1. TiV₂O₆ [C2/m]: r2SCAN+U stiffness matrix element C44 64.0 GPa, stiffness matrix element C55 32.4 GPa, stiffness matrix element C66 20.1 GPa, stiffness matrix element C15 -14.8 GPa, stiffness matrix element C25 27.8 GPa, stiffness matrix element C35 23.8 GPa
2. ZnInAlS₄ [I4̄]: r2SCAN meta-GGA stiffness matrix element C16 -0.8 GPa
3. LaTiIr [P4/nmm]: r2SCAN meta-GGA lanthanum 5d occupation number per atom 2.4, mean energy of the filled lanthanum 5d states measured from the Fermi level -1.85 eV, lanthanum 4f occupation number per atom 0.2, mean energy of the filled lanthanum 4f states measured from the Fermi level -1.86 eV, titanium 3d occupation number per atom 2.8, mean energy of the filled titanium 3d states measured from the Fermi level -2.10 eV
4. RbAg₂Br₆ [C2/m]: r2SCAN+rVV10 rubidium 4p occupation number per atom 6.0, mean energy of the filled rubidium 4p states measured from the Fermi level -10.06 eV, silver 4d occupation number per atom 9.7, mean energy of the filled silver 4d states measured from the Fermi level -3.45 eV, bromine 4p occupation number per atom 5.3, mean energy of the filled bromine 4p states measured from the Fermi level -2.63 eV